DFT results

## amorphous In16Ge38Se46
r2SCAN+rVV10 results
remark: a learned potential made the glass
dens.: 5.178 g/cm³
elastic modulus: 36.1 GPa
average CN: 3.28
bond length (mean): 2.582 angstrom
energy of formation: -0.226 eV per atom

## amorphous Si91La9 oxynitride with 88% N
r2SCAN+rVV10 results
remark: a learned potential made the glass
dens.: 3.427 g/cm³
elastic modulus: 205 GPa
mean coordination of the cations: 4.28
bond length (mean): 1.876 angstrom
energy of formation: -1.34 eV per atom

## amorphous Si22Te50S28
r2SCAN+rVV10 results
remark: a learned potential made the glass
dens.: 3.974 g/cm³
elastic modulus: 15.3 GPa
average CN: 2.48
bond length (mean): 2.430 angstrom
energy of formation: -0.224 eV per atom

## amorphous Si0.53Al0.34Ca0.13O1.236N0.309
r2SCAN+rVV10 results
remark: a learned potential made the glass
dens.: 2.763 g/cm³
elastic modulus: 110 GPa
mean coordination of the cations: 4.37
bond length (mean): 1.848 angstrom
energy of formation: -2.69 eV per atom

## amorphous Zr51Bi30Ti19 oxide
r2SCAN+rVV10 results
remark: a learned potential made the glass
dens.: 6.291 g/cm³
elastic modulus: 97.4 GPa
mean coordination of the cations: 5.89
bond length (mean): 2.144 angstrom
energy of formation: -2.97 eV per atom

## amorphous Ni62Ti38
DFT (r2SCAN) results
remark: a learned potential made the glass
dens.: 7.159 g/cm³
average CN: 12.3
bond length (mean): 2.619 angstrom
energy of formation: -0.319 eV per atom

## amorphous 66.7SiO2-21.2B2O3-12.1GeO2 (mol%)
r2SCAN+rVV10 results
remark: a learned potential made the glass
dens.: 2.277 g/cm³
elastic modulus: 44.4 GPa
mean coordination of the cations: 3.64
bond length (mean): 1.563 angstrom
energy of formation: -2.69 eV per atom

## amorphous Ge26Te50Se24
r2SCAN+rVV10 results
remark: a learned potential made the glass
dens.: 4.997 g/cm³
elastic modulus: 17.8 GPa
average CN: 2.57
bond length (mean): 2.578 angstrom
energy of formation: -0.0200 eV per atom